Within PBE, an In_{Ge} center in trigonal germanium (Ge) (No. 164) (under -2% of biaxial strain in the (0001) plane, 1 in 36) is found to have a lattice constant a of 3.983 Å. sphalerite (zinc monosulfide) was studied in PBEsol+U, where its theoretical smallest direct gap equals 2.592 eV. Experiment gives it a band gap of 3.68 eV (cubic, 298 K). Within PBEsol, a film with its surfaces parallel to the (11-20) planes of titanium (Ti) (about 9 Å thick, with Ta for the outermost Ti) is found to have a theoretical band gap of 0.00 eV. Within PBE, the (101) surface of tetragonal tantalum disilicide (TaSi2) (No. 139) (9.1 Å film) is found to have a work function of 4.79 eV. In the lab, TaSi2 (P6222) shows a work function of 4.71 eV (298 K). The (100) surface of orthorhombic VWN2 (No. 44) (9.8 Å film) was studied in r2SCAN, where its mean distance to the nearest neighbour equals 2.060 Å, its distance between the film's outermost nuclei equals 8.236 Å and its shortest distance between two atoms equals 1.966 Å. The (001) surface of Ni3Al4 (C2/m) (13.6 Å film) was studied in PBEsol, where its mean distance to the nearest neighbour equals 2.383 Å, its distance between the film's outermost nuclei equals 11.96 Å and its shortest distance between two atoms equals 2.337 Å. The (11-20) surface of trigonal HgZnS2 (No. 156) (7.9 Å film) was studied in HSE06@PBE, where its theoretical band gap equals 2.51 eV. An ultrathin sheet of SnPtSe2S2 was studied in revPBE, where its theoretical band gap equals 0.80 eV.